Relaxed structures from a DFT study of randomly placed Ru atoms on Al sites in Al (Fm-3m); 5.8 per 100 lattice sites

They can include metastable forms, forms that only their symmetry keeps from distorting, and reference structures, such as a clean host or a free molecule. Many lattices were held, and may come from another functional. Learned potentials proposed many of the starting structures, and made any amorphous part.

A periodic cell (196 Al and 12 Ru atoms), relaxed in PBEsol with the lattice free:
208
Lattice="4.0012 -9.9343 9.9783 3.9194 -7.934 -11.9279 13.8983 5.9674 0.0491" pbc="T T T"
Al 15.79 -1.957 -9.973
Al 5.968 -7.906 -9.911
Al 11.789 -5.865 -9.859
Al 17.805 -3.955 -9.931
Al 13.83 -3.9 -9.92
Al 7.95 -5.944 -9.838
Al 9.65 -3.695 -9.668
Al 15.838 0.01 -8.002
Al 5.906 -9.896 -7.942
Al 9.906 -9.941 -7.85
Al 3.928 -7.935 -7.917
Al 9.836 -5.967 -7.878
Al 5.985 -5.936 -7.908
Al 13.823 -5.949 -7.89
Al 17.829 -5.925 -7.891
Al 11.854 -3.888 -7.909
Al 15.845 -3.944 -7.928
Al 13.921 -1.922 -7.885
Al 7.957 -8.012 -7.838
Al 11.805 -7.932 -7.799
Ru 7.867 -4.139 -7.835
Al 9.836 -3.884 -6.062
Al 8.018 -2.036 -6.134
Al 9.885 -11.931 -5.989
Al 11.903 -10.047 -5.989
Al 7.967 -6.005 -5.95
Al 11.773 -5.935 -5.954
Al 6.011 -3.939 -5.959
Al 5.905 -11.835 -5.869
Al 7.913 -9.897 -5.904
Al 5.904 -7.957 -5.884
Ru 9.884 -7.967 -5.915
Al 13.889 -7.948 -5.944
Al 17.854 -7.909 -5.865
Al 3.956 -5.939 -5.923
Al 15.864 -5.927 -5.894
Al 13.84 -3.904 -5.913
Al 11.852 -1.946 -5.934
Al 15.883 -1.924 -5.86
Al 13.9 0.011 -5.919
Al 15.868 1.928 -5.894
Al 17.851 -3.925 -5.818
Al 11.865 -7.963 -4.058
Al 9.975 -13.837 -3.962
Al 11.943 -11.873 -3.992
Al 7.876 -11.832 -3.967
Ru 5.904 -9.906 -3.958
Al 9.983 -9.936 -4.031
Al 7.955 -8.022 -3.993
Al 3.945 -7.884 -3.976
Al 9.882 -5.995 -4.01
Al 13.829 -5.987 -3.951
Al 6.035 -5.895 -3.992
Al 11.836 -3.953 -3.951
Ru 15.873 0.012 -3.997
Al 15.853 -11.892 -3.89
Al 13.865 -9.97 -3.938
Al 15.831 -7.997 -3.943
Al 17.866 -5.915 -3.872
Al 3.919 -4.021 -3.939
Al 15.809 -3.987 -3.915
Al 7.968 -3.916 -3.919
Al 6.016 -2.024 -3.935
Al 9.836 -1.994 -3.891
Al 13.947 -1.894 -3.896
Al 7.94 -0.078 -3.946
Al 11.817 -0.028 -3.928
Al 13.935 1.913 -3.921
Al 17.79 -9.985 -3.842
Al 19.807 -7.987 -3.845
Al 5.912 -7.952 -2.056
Al 5.912 -11.848 -2.003
Al 7.886 -9.921 -2.007
Al 3.913 -5.966 -2.005
Al 7.95 -6.03 -1.999
Al 11.904 -5.996 -1.962
Al 1.99 -4.076 -1.992
Al 5.969 -3.97 -1.985
Al 9.893 -3.921 -1.955
Al 17.847 -3.915 -1.976
Al 3.909 -2.016 -1.986
Al 6.018 -0.056 -1.996
Al 7.966 -17.84 -1.943
Al 9.994 -15.802 -1.906
Al 7.957 -13.851 -1.949
Al 11.916 -13.784 -1.908
Al 15.812 -13.772 -1.875
Al 9.921 -11.881 -1.919
Ru 17.841 -11.896 -1.91
Al 19.744 -9.963 -1.898
Al 11.925 -9.931 -1.909
Al 9.929 -8.008 -1.924
Al 17.773 -7.929 -1.891
Al 15.855 -5.997 -1.899
Al 13.892 -3.956 -1.939
Ru 7.927 -1.988 -1.93
Al 11.974 -1.931 -1.944
Al 15.903 -1.879 -1.948
Al 9.838 -0.067 -1.938
Al 13.996 0.014 -1.937
Al 11.912 1.961 -1.903
Al 13.902 3.944 -1.918
Al 13.796 -11.882 -1.837
Al 15.851 -10.007 -1.844
Al 13.924 -7.992 -1.837
Al 7.932 -3.917 -0.06
Al 7.965 -15.868 0.018
Al 7.905 -11.913 0.032
Ru 11.797 -11.803 -0.049
Al 17.778 -9.947 0.022
Al 7.907 -7.971 0.023
Ru 15.882 -7.967 0.014
Al 19.833 -7.951 0.023
Al 3.943 -7.86 -0.002
Al 17.809 -5.993 0.039
Al 6.038 -5.917 0.023
Al 9.881 -5.919 0.036
Al 3.93 -4.01 -0.034
Al 11.909 -3.925 0.017
Al 15.873 -3.944 0.039
Al 5.998 -2.008 -0.02
Al 9.837 -2.005 0.013
Al 1.991 -1.941 0.007
Al 13.982 -1.873 0.036
Al 4.026 0.001 -0.008
Al 7.901 -0.036 -0.003
Al 13.962 1.915 0.041
Al 9.848 1.968 0.04
Al 11.849 4.009 0.04
Al 10.08 -13.845 0.108
Al 15.887 -11.951 0.113
Al 9.952 -9.957 0.084
Al 13.918 -10.023 0.101
Al 5.923 -9.914 0.055
Al 11.876 -7.893 0.102
Al 13.93 -5.995 0.058
Al 11.827 -0.034 0.059
Ru 15.933 0.046 0.139
Al 5.935 2.05 0.052
Al 12.023 -10.04 1.932
Al 7.92 -13.904 2.003
Al 10.065 -12 1.973
Al 5.919 -11.947 2.012
Al 7.979 -9.978 2.03
Al 15.851 -9.913 1.988
Al 17.811 -7.975 1.982
Al 5.976 -7.906 2.031
Al 13.934 -7.928 1.962
Al 15.892 -6.027 1.996
Al 3.983 -5.928 1.975
Al 1.98 -4.016 1.974
Al 6.002 -3.958 2.011
Al 17.833 -3.959 2.027
Al 9.822 -3.941 2.033
Al 13.934 -3.948 1.997
Al 4.002 -2.03 2.011
Al 15.897 -1.902 2.017
Al 5.983 -0.018 2.018
Al 13.923 0.012 2.023
Al 11.897 1.981 1.995
Ru 14.068 -11.816 2.123
Al 9.935 -7.925 2.054
Al 7.958 -5.918 2.083
Al 11.881 -5.897 2.059
Al 7.915 -2.003 2.134
Al 11.874 -2.011 2.066
Al 9.844 -0.046 2.062
Ru 7.819 -3.957 3.936
Al 7.986 -11.976 4.012
Al 10.041 -10.011 3.968
Al 13.885 -9.951 3.984
Al 5.964 -9.932 3.989
Al 8.01 -7.978 4.039
Al 3.975 -7.927 3.998
Al 11.934 -7.929 4.005
Al 13.919 -5.95 4.018
Al 17.874 -6.019 4.042
Al 6.009 -5.909 4.009
Al 3.911 -3.974 4.032
Al 15.913 -3.974 4.02
Al 13.912 -1.984 4.028
Al 11.902 -0.022 4.033
Al 15.868 -8.001 4.085
Al 9.873 -5.749 4.084
Al 11.934 -3.968 4.062
Al 9.852 -2.163 4.107
Al 15.878 0.005 4.114
Al 8.029 -5.78 5.928
Al 5.979 -11.895 5.988
Al 8.017 -9.963 6
Al 9.994 -7.955 5.997
Al 6.011 -7.892 5.972
Al 3.974 -5.942 6.038
Al 11.885 -5.874 6.035
Al 13.964 -3.985 6
Al 11.895 -2.055 6.023
Al 13.88 -7.95 6.07
Al 15.904 -5.97 6.085
Ru 10.031 -3.962 6.094
Al 17.901 -3.958 6.058
Al 15.895 -2.01 6.082
Al 6.001 -9.896 7.995
Al 4.007 -7.943 8.02
Al 7.994 -7.9 7.953
Al 11.888 -7.856 8.032
Al 9.941 -5.85 7.991
Al 13.875 -5.885 8.081
Al 15.864 -3.979 8.1

A periodic cell (196 Al and 12 Ru atoms), relaxed in PBEsol with the lattice free:
208
Lattice="4.0078 -7.9351 -11.8824 -11.9325 4.031 -7.9333 7.9221 11.9203 -4.0037" pbc="T T T"
Al -2.126 4.047 -21.876
Al -0.07 5.961 -21.787
Al -6.006 -1.89 -20.045
Ru -4.048 4.073 -19.937
Al -4.014 0.083 -19.835
Al -2.077 2.24 -19.797
Al -0.002 4.017 -19.771
Al -2.057 5.834 -19.775
Al 1.95 6.012 -19.791
Al -0.055 8.022 -19.791
Al -3.968 2.22 -17.957
Al -6.009 -3.919 -17.866
Al -7.9 -1.941 -17.911
Al -4.013 -1.941 -17.873
Al -6.024 0.103 -17.876
Al -0.06 2.085 -17.855
Al -3.952 5.828 -17.925
Al -0.081 5.938 -17.876
Al 4.026 5.978 -17.861
Al -1.982 8.06 -17.893
Al 1.914 8.064 -17.877
Al -1.945 11.912 -17.861
Al -2.005 0.025 -17.849
Al 2.027 0.012 -17.792
Al 4.039 2.01 -17.787
Al 6.067 3.857 -17.811
Al 2.056 3.989 -17.832
Ru 0.015 9.989 -17.835
Ru -1.921 4.006 -17.745
Al 7.927 3.828 -15.954
Al -2.008 5.987 -15.953
Al -0.04 8.02 -15.966
Al -1.926 -1.997 -15.879
Al 4.125 0.042 -15.903
Al -4.007 0.08 -15.906
Al -0.019 0.092 -15.913
Al 1.963 2.026 -15.879
Al -5.991 2.106 -15.903
Al -2.024 2.081 -15.929
Al 4.084 3.943 -15.873
Al -3.936 4.031 -15.875
Al -0.041 4.008 -15.891
Al -5.992 5.961 -15.87
Al 1.941 6.006 -15.934
Al 6.009 6.01 -15.927
Al -3.993 7.979 -15.932
Al 3.942 8.016 -15.939
Al -1.939 9.999 -15.919
Al 1.889 10.015 -15.925
Al -1.896 -5.895 -15.831
Al -4.028 -3.882 -15.834
Ru 0.082 -3.912 -15.834
Al 2.038 -2.025 -15.803
Al -6.048 -1.911 -15.808
Al -7.963 0.065 -15.804
Ru 5.917 1.998 -15.772
Al 4.01 5.986 -13.972
Al -0.008 -5.864 -13.916
Al 2.02 -4.002 -13.926
Al -1.916 -3.913 -13.932
Al 0.054 -1.99 -13.929
Al -3.933 -1.922 -13.901
Al 4.105 -1.92 -13.897
Al -1.983 0.014 -13.921
Al 2.055 0.022 -13.919
Al -6.033 0.052 -13.862
Al 6.018 0.087 -13.891
Al 4.047 1.932 -13.886
Al -3.98 2.044 -13.889
Al -0.013 2.029 -13.889
Al 7.925 1.97 -13.873
Al -8.03 2.147 -13.899
Al 6.005 3.904 -13.92
Al 2.052 3.965 -13.907
Al 9.941 3.953 -13.927
Al 7.961 5.945 -13.93
Al -3.982 6.01 -13.895
Al -0.022 5.973 -13.919
Al -6.035 8.034 -13.873
Al -1.986 7.983 -13.919
Al 1.953 7.981 -13.943
Al 5.985 8.004 -13.894
Al -0.021 9.939 -13.863
Al -3.969 9.961 -13.919
Al -1.924 12.003 -13.934
Al 7.892 -1.913 -13.812
Al -5.98 4.025 -13.844
Al -2.003 4.024 -13.834
Al 4.088 -4.064 -12.142
Al 2.033 -5.97 -11.98
Al 2.107 -1.989 -12.004
Al 5.961 -1.912 -11.963
Ru 3.918 -0.005 -11.98
Al 4.023 4.009 -11.956
Al 5.985 5.993 -11.952
Al 3.975 7.986 -11.956
Al -4.038 11.967 -11.968
Al -1.988 13.96 -11.989
Al 0.055 -3.949 -11.867
Al -1.96 -1.96 -11.924
Al -4.026 0.044 -11.899
Al -0.032 0.015 -11.924
Al -7.975 0.087 -11.917
Al 5.96 1.899 -11.886
Al -2.001 2.02 -11.894
Al 2.045 1.951 -11.937
Al -9.889 2.071 -11.903
Al -6.078 2.052 -11.883
Al -4.016 4.018 -11.864
Al 0.007 4.006 -11.877
Al 7.978 3.972 -11.896
Al -6.042 6.043 -11.892
Al -2.01 6.01 -11.883
Al 2.004 5.989 -11.945
Al 9.983 5.961 -11.884
Al -4.024 8.048 -11.894
Al -0.016 7.973 -11.894
Al 8.025 7.973 -11.914
Al -6.147 10.021 -11.944
Al -1.999 10 -11.912
Al 1.947 10.009 -11.944
Al -0.027 12.043 -11.948
Al -8.061 4.023 -11.849
Al 3.989 -1.924 -10.026
Al 2.047 -0.018 -10.039
Al 5.918 -0.011 -10.042
Al 3.971 1.901 -9.975
Al 3.987 5.969 -9.968
Al 3.975 9.996 -10.005
Al -1.998 11.997 -9.951
Al 2.107 -3.977 -9.95
Al 0.085 -1.95 -9.911
Al -3.966 -1.934 -9.924
Al -1.974 0.031 -9.913
Al -6.046 0.103 -9.935
Ru -7.936 2.039 -9.933
Al -3.957 2.017 -9.927
Al 0.081 1.978 -9.91
Al 5.945 3.915 -9.924
Al -9.952 3.972 -9.893
Al -6.047 3.982 -9.935
Al -1.953 3.997 -9.889
Al 2.041 3.989 -9.918
Al -3.995 6.031 -9.925
Al 0.015 6.011 -9.885
Al 7.902 5.981 -9.93
Al -7.985 6.116 -9.94
Al -1.999 8.009 -9.898
Al 2.034 7.976 -9.892
Al 5.927 7.964 -9.914
Al -5.987 8.084 -9.9
Al 0.006 9.959 -9.912
Al -4.031 10.058 -9.898
Al 1.974 11.993 -9.943
Al -0.042 13.988 -9.878
Al -4.003 0.073 -7.95
Al -6.021 2.057 -7.96
Al -8.014 4.015 -8.012
Al -4.001 4.006 -7.985
Al -1.919 -1.95 -7.915
Al 2.024 -1.922 -7.903
Al 0.046 0.039 -7.856
Al 3.911 0.014 -7.88
Al 2.015 1.945 -7.895
Al -1.954 2.024 -7.881
Al 0.063 3.992 -7.898
Al 3.961 3.978 -7.872
Al -6 5.991 -7.949
Al -2.005 5.984 -7.889
Al 5.886 5.973 -7.887
Al 7.954 7.936 -7.94
Al -4.009 8.014 -7.9
Al 0.053 7.978 -7.865
Al 3.989 7.971 -7.869
Al 2.071 9.949 -7.942
Al 5.943 9.938 -7.918
Al -2.009 9.976 -7.921
Al 0.04 11.916 -7.914
Al 3.962 11.903 -7.898
Al 2.057 6.026 -7.849
Ru 4.05 9.988 -6.1
Ru 3.968 5.944 -5.979
Al 5.864 7.947 -5.968
Al 7.974 9.875 -6.011
Al 5.914 11.924 -6.01
Al 0.08 -1.948 -5.923
Ru 1.923 0.005 -5.924
Al -2.025 0.06 -5.892
Al 3.836 1.916 -5.865
Al 0.08 1.99 -5.895
Al -3.969 2.095 -5.882
Al -5.957 3.999 -5.934
Al 2.026 4.055 -5.932
Al -3.98 5.905 -5.887
Al -0.007 5.954 -5.874
Al 2.088 8.103 -5.942
Al -1.978 3.983 -5.838
Al 3.881 8.089 -4.104
Al 5.915 9.921 -4.093
Al 3.893 4.006 -3.966
Al 2.08 5.977 -3.968
Al 0.061 0.012 -3.924
Al -1.969 2.01 -3.916
Al 1.948 1.981 -3.821
Al 0.162 3.912 -3.783
Ru -0.113 1.874 -2.037
Ru 2.1 4.087 -1.965
Al -0.014 -0.01 -0.094

A periodic cell (196 Al and 12 Ru atoms), relaxed in PBEsol with the lattice free:
208
Lattice="0.0258 7.9544 11.9187 0.0061 -11.956 7.962 15.8619 0.0103 0.0277" pbc="T T T"
Al 7.973 0.001 0.068
Al 11.925 -0.012 0.096
Al 0.038 -2.014 2.015
Al 3.982 -2 2.006
Al 7.903 -1.999 2.029
Ru 11.926 -1.971 1.995
Al 13.907 -0.074 2.045
Al 1.957 -0.005 2.004
Al 9.985 -0.029 1.992
Al 5.943 0.083 1.972
Al 9.981 -2.002 3.919
Al 11.926 -0.058 3.929
Al 7.944 0.035 3.91
Al 9.93 2.027 3.898
Al 5.984 2.074 3.92
Al 2.008 -5.965 4.037
Al 13.855 -5.925 3.988
Al 3.975 -3.995 4.009
Al 7.965 -4.001 3.976
Al 11.932 -3.911 3.976
Al 5.935 -2.012 4.032
Al 13.89 -2.01 4.027
Al 0.006 -0.142 4.037
Al 3.967 -0.003 3.985
Al 1.948 2.036 3.979
Al 13.936 2.033 3.989
Al 5.935 -5.996 4.06
Al 15.85 -3.933 4.068
Al 1.96 -2.048 4.087
Al 0.026 -5.983 5.939
Al 1.929 -0.074 5.936
Al 9.936 -0.011 5.876
Al 0.014 2.013 5.922
Al 11.925 2.021 5.944
Al 9.851 -7.958 6.014
Al 2.022 -7.949 6.045
Al 13.893 -7.941 6.026
Al 7.897 -6.008 6.038
Al 9.917 -4.009 5.988
Al 13.924 -3.92 6.038
Al 7.929 -1.979 5.996
Al 5.939 0.009 5.968
Al 13.944 -0.049 5.954
Al 3.922 2.012 5.975
Al 7.977 1.984 5.957
Al 5.97 3.957 6.002
Al 9.946 3.975 6.021
Al 5.884 -7.954 6.089
Al 3.964 -5.991 6.13
Al 11.864 -5.997 6.065
Al 1.987 -3.969 6.077
Al 5.924 -4.014 6.103
Ru 0.035 -2.055 6.076
Al 3.984 -2.046 6.07
Al 11.873 -2.015 6.051
Ru 7.868 -7.946 7.839
Al 0.065 -0.056 7.94
Al 11.891 0.003 7.939
Al 1.958 -9.916 7.987
Al 5.923 -9.865 7.976
Ru 3.829 -8.033 8.013
Al 15.837 -7.894 7.992
Al 1.973 -5.984 7.976
Al 5.925 -6.02 7.962
Al 13.929 -5.949 8.043
Al 8.01 -3.972 8.01
Al 11.904 -3.978 8.047
Ru 3.955 -3.947 7.975
Al 15.845 -3.934 8.021
Al 1.964 -2.013 7.978
Al 5.914 -2 7.987
Al 13.939 -1.954 8.021
Al 9.93 -1.933 8.012
Al 3.864 0.028 7.955
Al 7.965 0.013 7.977
Al 9.94 1.939 7.994
Al 1.934 1.98 7.987
Al 5.954 1.964 7.978
Al 13.934 1.951 8.011
Al 3.936 3.987 7.99
Al 7.977 3.965 7.993
Al 11.943 3.955 8.013
Al 13.903 -9.941 8.059
Al 9.88 -9.762 8.075
Al 11.928 -7.932 8.097
Al 9.858 -6.153 8.053
Al 15.864 4.001 8.109
Al 5.878 -7.944 9.815
Al 3.96 -6.018 9.816
Ru 0.018 -5.883 9.801
Al 2.002 -4.064 9.844
Ru 9.858 0.017 9.823
Al 3.918 -9.884 9.919
Al 7.958 -9.726 9.867
Al 1.865 -7.906 9.94
Al 7.959 -6.163 9.863
Al 5.901 -4.035 9.856
Al 3.91 -2.008 9.863
Al 7.98 -1.962 9.941
Ru 2.018 0.004 9.882
Al 5.923 -0.031 9.897
Al 3.919 1.941 9.914
Al 5.968 3.977 9.937
Al 4.03 5.973 9.931
Al 7.963 5.986 9.938
Al 11.885 6.003 9.91
Al 0.032 -9.95 10
Al 11.914 -9.865 9.996
Al 11.876 -6.029 9.982
Al 9.936 -3.986 9.965
Al 13.94 -3.964 9.977
Al 0.092 -1.894 9.965
Al 11.846 -1.81 10.023
Al 13.89 -0.014 10.024
Al 11.868 1.775 10.006
Al 0.035 1.881 9.953
Al 8.018 1.955 9.957
Al 9.982 4 9.998
Al 13.898 4.024 9.997
Al 1.944 4.071 9.951
Ru 15.857 6.011 9.994
Ru 9.97 -7.965 10.081
Al 14.094 -7.899 10.05
Al 1.846 -6.051 11.809
Al 5.977 -6.006 11.845
Al 0.064 -3.995 11.819
Al 2.024 -1.993 11.846
Al 3.919 -0.028 11.843
Al 7.954 -0.022 11.831
Al 2.001 1.96 11.845
Al 8.001 -7.958 11.944
Al 11.9 -7.945 11.904
Al 14.071 -6.051 11.859
Al 9.924 -6.025 11.897
Al 3.927 -4.044 11.91
Al 7.964 -4.001 11.869
Al 11.924 -4.026 11.884
Al 5.925 -2.002 11.862
Al 13.905 -1.938 11.931
Al 10.002 -1.815 11.872
Al 0.125 -0.012 11.881
Al 10.024 1.796 11.892
Al 5.966 1.925 11.878
Al 13.872 1.947 11.927
Al 3.959 3.96 11.885
Al 15.866 4.034 11.902
Al 5.986 5.946 11.941
Al 1.963 5.959 11.887
Al 13.9 5.987 11.949
Al 3.944 7.915 11.927
Al 15.862 7.9 11.929
Ru 0.063 -8.06 12.01
Al 3.984 -7.947 11.954
Al 8.022 3.952 11.953
Al 11.946 4.04 11.978
Al 10 5.978 12.002
Ru 11.999 -0.033 12.061
Al 7.996 -1.967 13.849
Al 1.94 -7.952 13.904
Al 13.986 -7.976 13.933
Al 0.02 -6.057 13.859
Al 3.957 -5.992 13.924
Al 7.964 -5.973 13.905
Al 11.954 -6.034 13.891
Al 1.94 -4.05 13.914
Al 5.974 -3.972 13.899
Al 9.974 -3.952 13.894
Al 13.94 -4.039 13.87
Al 3.952 -2.026 13.906
Al 11.953 -1.995 13.885
Al 15.877 -1.966 13.911
Al 2.024 -0.013 13.942
Al 5.975 -0.017 13.886
Al 10.018 -0.028 13.919
Al 13.87 -0.013 13.919
Al 8.011 1.927 13.867
Al 11.939 1.929 13.885
Al 3.968 1.972 13.879
Al 15.874 1.96 13.899
Al 5.98 3.917 13.893
Al 1.978 3.983 13.924
Al 10.041 3.987 13.918
Al 13.886 4.038 13.914
Al 1.91 -5.994 15.94
Al 5.972 -5.972 15.904
Al 9.948 -5.955 15.908
Al 3.971 -4.004 15.947
Al 7.958 -3.951 15.909
Al 11.956 -4 15.914
Al 5.976 -1.974 15.946
Al 9.941 -1.965 15.918
Al 13.895 -2.01 15.927
Al 0.035 0.001 15.902
Al 4 -0.009 15.884
Al 7.942 0.005 15.878
Al 9.97 1.967 15.893
Al 13.99 -5.994 15.954
Al 15.871 -4.007 15.988
Al 2.01 -2.013 15.957
Al 11.924 -0.022 15.979
Al 1.969 -4.045 17.91
Al 0.028 -1.971 17.92
Al 13.921 -4.037 17.951
Al 5.986 -3.933 17.956
Al 9.942 -3.94 17.959
Al 11.897 -1.953 18.001
Al 3.986 -1.935 17.966
Al 7.94 -1.934 17.974
